Simulation summary

Crystal; Symmetry; Case; Method; Remark; Result; experiment
Sr₂CaPBi; P4/mmm; at a pressure of 6 GPa; SOGGA; -; calculated energy band gap 0.00 eV; -
Sr2VPtO6; Fm-3m; -; r²SCAN; doubtful; near-Fermi-level density of states (DOS, window half-width ≈ 0.2 eV) 0.450 states/eV per atom; -
CdP2; Pna21; +1% biaxial strain in the (100) plane; GLLB-SC; -; direction-averaged hole mass mh (harmonic mean) 0.613 m₀; -
CsKCa₂Sb₂; P4mm; fixed CsKCa₂Bi₂ cell; r²SCAN; -; median of the optical transition energies 3.686 eV; -
MnTe; P6₃/mmc; -; HSE; -; net spin moment 0.00 Bohr magnetons per atom; -
Sr5PbSe6; P-31m; -; MS2; -; direction-averaged hole mass mh (harmonic mean) 0.604 m₀; -
Mg₂MnIBr₅; Cm; FM state; MS0; -; maximum site-projected spin moment 4.529 μ_B; -
Sn2Zn2SeTe3; P3m1; -; vdW-DF-C09; -; electron band mass 0.45 m₀; -
CuMoO₄; P4/nbm; -; r²SCAN; -; formation energy -1.45 eV per atom; CuMoO4 (P-1): formation enthalpy -225 kcal/mol (298 K)
hexachlorobenzene (C₆Cl₆); -; -; DD-PBE0; -; calculated energy band gap 6.12 eV; -
NbZr₂Ru₄Ge₂Si₂; Immm; -; r²SCAN; -; near-Fermi-level density of states (DOS, window half-width ≈ 0.4 eV) 0.517 states/eV per atom; -
Ag₆Au₂In; Immm; -; LDA; -; near-Fermi-level density of states (DOS, window half-width ≈ 0.2 eV) 0.266 states/eV per atom; -